[harmonic transition-state theory on r²SCAN+rVV10//rev-vdW-DF2] elementary step CH3CH2OH* → CH2CH2OH* + H* on O-covered Ru(0001) with 9.8 preadsorbed O atoms per nm², simulation cell of 1.02 nm² in the surface plane (remark: the same calculation in rev-vdW-DF2 missed its lab check on clean surfaces' barriers): log10 of the forward rate constant in s⁻¹ at 200 °C = 2.9, log10 of the forward rate constant in s⁻¹ at 300 °C = 4.4, log10 of the forward rate constant in s⁻¹ at 400 °C = 5.5, log10 of the reverse rate coefficient in s⁻¹ per surface site at 300 °C, for unit coverages of the reacting species = 9.9
[harmonic transition-state theory on r²SCAN+rVV10//rev-vdW-DF2] cyclo[C(CH2CH3)CH2CH2CHCH]* → EtCpH* + H* on Rh(100), EtCpH: 1-ethylcyclopentadiene (remark: the same calculation in rev-vdW-DF2 missed its lab check on barriers): log10 of the forward rate constant in s⁻¹ at 200 °C = 12.7, log10 of the forward rate constant in s⁻¹ at 300 °C = 12.7, log10 of the forward rate constant in s⁻¹ at 400 °C = 12.7, log10 of the reverse rate coefficient in s⁻¹ per surface site at 300 °C, for unit coverages of the reacting species = 7.2
[harmonic transition-state theory on rev-vdW-DF2] reaction Ir(MeCp)(chd)* → Ir(chd)* + (MeCp)* on Ir(211) precovered with 1.6 (MeCp) per nm², 1.82 nm² cell, chd: 1,3-cyclohexadiene (remark: this method missed its lab check on clean surfaces' barriers; an adsorbate's ring lies on the surface, and has nearly left its metal; may be too fast, as any rise to the separated fragments isn't counted): log10 of the forward rate constant in s⁻¹ at 200 °C = 8.0, log10 of the forward rate constant in s⁻¹ at 300 °C = 9.0, log10 of the forward rate constant in s⁻¹ at 400 °C = 9.7